[DFT-r2SCAN] monoclinic ordered Hf1.5Zr0.5O (space group C2/m): theoretical band gap = 0.0 eV
[HSEsol] triclinic ZnAl2SeTe3 (space group P1): theoretical band gap = 2.4 eV
[PBEsol+DMFT] trigonal Rb2LiCrI6 (space group P-3m1), (10-10) surface, 6.8 Å thick layer: theoretical band gap = 1.5 eV
[MS1] tetragonal TiCrN (space group P4/nmm): theoretical band gap = 0.0 eV
[HISS] BaBi2F12 (space group P-1), sheet, 1 layer: theoretical band gap = 6.2 eV
[r2SCAN+rVV10] AgCu2Al (space group Pmmn), (100) surface, 8.6 Å film: theoretical band gap = 0.0 eV
[v2-sregTM] orthorhombic Ti2FeIr2PdZnGa (space group I2_12_12_1): theoretical band gap = 0.0 eV
[DFT-HSE06] tetragonal Ti2MoGa2 (space group P4/mbm), (101) surface, 12.1 Å thick layer: theoretical band gap = 0.0 eV